Simulation summary

According to DFT-r2SCAN, a pair made of Ti replacing Mg and interstitial H (Ti_Mg–H_i) in MgO (magnesium oxide) in No. 225 (charge -1, C3v symmetry, local vibrational mode: the highest of 2) has a change in harmonic wavenumber upon deuteration at the defect's H site of -565.2 cm^-1 and a harmonic H/D frequency ratio with the defect's H replaced by D of 1.400.